[r2SCAN+rVV10] a-SiO₂ surface with OH coverage of 4.1 nm⁻², etch step (*O)2SiF2 + HBr(g) → (*O)SiBrF2 + *OH (HBr breaking the Si-O back bond; once the site has reacted with 1 HF), Si site with initial bond lengths Si-F 1.57, 1.58 Å and Si-O 1.60, 1.61 Å, breaking the 1.61 Å bond, 1.45 nm² cell (remark: one patch of a glass that a learned potential made; one site of one small amorphous model; the surface is metastable, as it has a lower form): change in the cell's outward dipole (with the products adsorbed, from the surface before the step) = -0.05 e Å
[r2SCAN+rVV10] Si(100)-(2×1):H (one H per dimer atom), reaction Si-H* + TaCl5 → Si-TaCl4* + HCl (ligand exchange on a hydrogen-ended surface), 1.18 nm² surface cell: change in the cell's outward dipole (at the transition state, from the surface before the step) = -0.12 e Å, Hirshfeld charge of the reacting Si atom (at the transition state) = -0.08 e, Hirshfeld charge of the reacting H atom (at the transition state) = 0.02 e, Hirshfeld charge of the reacting Ta atom (at the transition state) = 0.73 e, Hirshfeld charge of the reacting Cl atom (at the transition state) = -0.03 e, change in the cell's outward dipole (after the step, with any gaseous product gone, from the surface before the step) = -0.02 e Å